According to r2SCAN meta-GGA, Nb2Pt2Ag3Pd5 (Cm) has a bulk elastic modulus of 179 GPa.
According to PET-OMat-S (machine-learned potential), trigonal Al₂Nb₇HfC₆ (P3m1, No. 156) has a bulk elastic modulus of 199 GPa.
At the DFT (PBEsol) level, tetragonal CrV₇ (I4/mmm, No. 139) shows a bulk elastic modulus of 207 GPa.
According to MACE-MPA-0 (machine-learned potential), trigonal AlHgSCl (P3m1, No. 156) has a bulk elastic modulus of 18 GPa.